| crystal | symmetry | case | functional | remark | result | measured |
|---|---|---|---|---|---|---|
| Cd2AlCl5 | P1 | - | r²SCAN+rVV10 | - | magnetization M 0.00 Bohr magnetons per atom | - |
| ThZrN2I2 | Pmmn | - | hybrid DFT (HSE06) | - | calculated min. direct gap 1.77 eV; calculated fundamental gap including spin–orbit effects 1.51 eV | - |
| ZrCuSi | P4/nmm | - | phonons alone in r²SCAN, at 300 K | - | electron mean free path λ at room temperature (r2SCAN) 12.2 nm | - |
| KBa7 | Im-3m | - | PBEsol, at 300 K with vibrations | - | PBEsol volume at room temperature including vibrational effects 60.49 Å^3/atom | - |
| LiMoO3 | P-1 | - | DFT (r2SCAN) | - | calculated Eg 1.26 eV | - |
| La3GaN | Pm-3m | - | DFT (PBEsol) | - | V/N 24.9 Å^3/atom | - |
| Li2MgSn | Fm-3m | - | DFT (r2SCAN) | - | frequency of the highest optical mode at q = 0 neglecting LO–TO splitting 344 cm-1; minimum optical vibrational frequency 139 cm-1; RMS phonon frequency 248 cm-1 | - |
| KLi3Ta4O12 | Im-3 | - | r²SCAN+rVV10 | - | V/N 10.9 Å^3/atom | - |
| Li3GaAl2O6 | C2/m | - | DFT (r2SCAN) | - | ΔHf -2.70 eV atom⁻¹ | - |
| Pb2Ru(CN)6 | P-3 | - | r²SCAN+rVV10 | - | area-normalized exfoliation energy 45.8 meV/Å² | - |
| LiReO4 (lithium perrhenate) | I41/a | - | DFT (r2SCAN) | - | mass density 5.64 g/cc; cohesive energy per atom 5.34 eV atom⁻¹ | LiReO4 (P-1): density = 4.81 g/cm³ |
| Na7InS3 | I4/mmm | - | DFT (r2SCAN) | - | ΔHf -1.05 eV atom⁻¹ | - |
| PtBeSi | Pnma | wavelength: 633, thickness: 10 | PBE, for the best-conducting or the mean polarisation | - | first plasmon energy Ep (best-conducting or mean polarisation) 20.99 eV | - |
| Ca3Cd3H2 | P4mm | - | DFT (r2SCAN) | - | mass density 4.44 g/cc; cohesive energy per atom 2.21 eV atom⁻¹; total DOS at the Fermi energy 0.509 per eV per atom | - |
| CaZrMoH6 | F-43m | - | DFT (r2SCAN) | - | magnetization M 0.00 Bohr magnetons per atom | - |
| Ba(N3)F | P4/nmm | - | hybrid DFT (HSE06) | - | calculated Eg 5.56 eV | - |
| CsK2Au3Bi2 | R-3m | - | r²SCAN+rVV10 | - | magnetization M 0.00 Bohr magnetons per atom | - |
| SrAg2Sb2 | C2/m | - | DFT (PBEsol) | - | ΔHf -0.45 eV atom⁻¹ | - |
| Hf5Te4 | I4/m | - | r²SCAN+rVV10 | - | mass density 10.86 g/cc; energy relative to competing phases 10 meV per atom; cohesive energy per atom 5.57 eV atom⁻¹; total DOS at the Fermi energy 0.57 per eV per atom | - |
| Cu3Be2H | I4/mmm | - | a learned potential, harmonic, on a structure that the potential relaxed and DFT didn't | - | lowest Γ-point optical phonon frequency from a machine-learned potential (negative if imaginary) -4 cm-1; MLIP highest zone-center phonon frequency without the non-analytical correction 1394 cm-1; lowest cell-doubling zone-boundary phonon frequency (MLIP, imaginary modes shown as negative) -27 cm-1; most negative phonon frequency (MLIP, 0 if no imaginary modes) -27 cm-1; highest phonon wavenumber calculated with a machine-learning force field 1399 cm-1 | - |
| CaO2 (calcium peroxide) | Cmce | - | DFT (r2SCAN) | - | magnetization M 0.00 Bohr magnetons per atom | - |
| Li2CrF6 | P42/mnm | - | r²SCAN+U | the magnetic order is undecided | magnetization M 0.22 Bohr magnetons per atom | - |
| 2H-niobium disulfide | P63/mmc | - | PBEsol, from the Fermi surface | - | direction-averaged plasma frequency 3.32 eV | - |
| ReGaSi | P4/nmm | - | r²SCAN+rVV10 | - | conduction-band effective mass 0.51 m0 | - |
| SbOCl (antimony oxychloride) | C2/m | - | r²SCAN+rVV10 | - | calculated Eg 2.77 eV | - |
| Ge2(SH)2S3 | P-1 | - | r²SCAN+rVV10 | - | ΔHf -0.32 eV atom⁻¹ | - |
| CsLaW2O8 | P-3m1 | - | HSE06, on the structure from r²SCAN, of the electrons alone, at long wavelengths | - | refractive index from the HSE06 hybrid functional 1.604; HSE06-calculated refractive-index anisotropy Δn 0.032 | - |
| Zn2As2O7 (zinc pyroarsenate) | C2/m | - | a calculation of effective masses (r²SCAN on HSE06's structure, without spin-orbit coupling) | - | average effective mass of holes 1.61 m0; conduction-band density of states effective mass 0.32 m0; minimum directional electron effective mass 0.31 m0; heaviest principal electron mass 0.33 m0; energy of the next band above the CBM at the same k-point, relative to the CBM 4.56 eV; m*_DOS,h 2.24 m0 | - |
| cubic double perovskite barium magnesium tungstate | - | - | DFT (r2SCAN) | - | shear modulus μ 82.1 GPa; tensile modulus 205 GPa | - |
| ordered CuSe0.5S0.5 | P3m1 | - | DFT (r2SCAN) | - | mass density 5.10 g/cc; cohesive energy per atom 3.46 eV atom⁻¹; total DOS at the Fermi energy 0.962 per eV per atom | - |
| TlCa2AsTe4 | P21/m | - | DFT (r2SCAN) | - | mass density 5.59 g/cc; energy relative to competing phases 33 meV per atom; cohesive energy per atom 3.28 eV atom⁻¹ | - |
| ScIn3Cl6 | P21/c | - | hybrid DFT (HSE06) | - | calculated Eg 3.25 eV | - |